SnSrSi (C2/m) was studied in r2SCAN meta-GGA, where its CIE L* equals 74, its CIELAB a* equals -2, its yellowness (b*) equals -2 and its chroma (C*ab) equals 3.

SnInMg2La (Cmcm) was studied in r2SCAN meta-GGA, where its CIE L* equals 83, its CIELAB a* equals 0.00, its yellowness (b*) equals 3 and its chroma (C*ab) equals 3.

Within r2SCAN meta-GGA, Ir2FeV (P4/mmm) is found to have a CIE L* of 84, a CIELAB a* of -2, a yellowness (b*) of 0.00 and a chroma (C*ab) of 2.

SrLaPd2Sb2 (P-3m1) was studied in r2SCAN+rVV10, where its CIE L* equals 70, its CIELAB a* equals -3, its yellowness (b*) equals 8 and its chroma (C*ab) equals 9.

Within r2SCAN meta-GGA, Zn3Cu2 (Fdd2) is found to have a CIE L* of 86, a CIELAB a* of -1, a yellowness (b*) of -2 and a chroma (C*ab) of 2.

Sn5Ga2Sr5 (C2/m) was studied in r2SCAN meta-GGA, where its CIE L* equals 74, its CIELAB a* equals 0.00, its yellowness (b*) equals 2 and its chroma (C*ab) equals 2.

RuNi3Y2Si4 (P-4m2) was studied in r2SCAN meta-GGA, where its CIE L* equals 74, its CIELAB a* equals 4, its yellowness (b*) equals 0.00 and its chroma (C*ab) equals 4.

Within r2SCAN meta-GGA, ZnRh5Ca2B2 (P4/mbm) is found to have a CIE L* of 75, a CIELAB a* of 1, a yellowness (b*) of 6 and a chroma (C*ab) of 6.

Within r2SCAN+rVV10, NbSe3 (P21/m) is found to have a CIE L* of 69, a CIELAB a* of 0.00, a yellowness (b*) of -4 and a chroma (C*ab) of 4.

Mg6RhZn (I4/mmm) was studied in r2SCAN meta-GGA, where its CIE L* equals 88, its CIELAB a* equals -2, its yellowness (b*) equals 0.00 and its chroma (C*ab) equals 2.

Ag4MgSc (C2/m) was studied in r2SCAN meta-GGA, where its CIE L* equals 76, its CIELAB a* equals 5, its yellowness (b*) equals 1 and its chroma (C*ab) equals 5.

Within r2SCAN meta-GGA, Zr4TiN5 (I4/m) is found to have a CIE L* of 93, a CIELAB a* of -2, a yellowness (b*) of 18 and a chroma (C*ab) of 18.